Calculated properties

Q: What does r2SCAN give for an aluminum–sulfur defect pair (AlSi–SO) in α-quartz SiO2 (P3_221) (charge state +1)?
A: The net Bader charge of one oxygen atom located 1.1 Å from the centre of the defect is -1.38 e, the net Bader charge of one oxygen atom located 1.9 Å from the centre of the defect is -1.60 e, the net Bader charge of one oxygen atom located 2.1 Å from the centre of the defect is -1.60 e, the net Bader charge of one silicon atom located 2.8 Å from the centre of the defect is 3.22 e, the net Bader charge of one silicon atom located 3.0 Å from the centre of the defect is 3.10 e and the net Bader charge of one silicon atom located 3.1 Å from the centre of the defect is 3.22 e.